rhombohedral AuNb$_2$TaC$_2$S in R3m
functional: r2SCAN, harmonic
lowest optical phonon frequency ω$_{opt}$(Γ) in r2SCAN (< 0 if imaginary): 58 cm⁻¹
maximum Γ-point phonon frequency ω$_{max}$ (r²SCAN, no non-analytic term correction): 628 cm⁻¹
lowest r2SCAN vibrational frequency among modes that double the unit cell (negative for an imaginary mode): 25 cm⁻¹
softest unstable phonon frequency calculated with the r2SCAN functional (negative, or 0 if there is none): 0 cm⁻¹
highest phonon frequency calculated with r2SCAN: 662 cm⁻¹
mean phonon wavenumber at the r²SCAN level: 305 cm⁻¹